PBE0-D3(BJ)//ωB97X-D3(BJ) gives the gas-phase negative-ion formation process PdS + e⁻ → S⁻ + Pd (remark: not checked against measurements) a thermodynamic energy threshold E_thr at 0 K of 0.68 eV. r2SCAN-D4//ωB97X-D3(BJ) predicts that the reaction PtCl2(CO)(g) + e⁻ → PtCl2⁺(g) + CO(g) + 2e⁻ (remark: not checked against measurements) has a thermodynamic energy threshold E_thr at 0 K of 12.21 eV.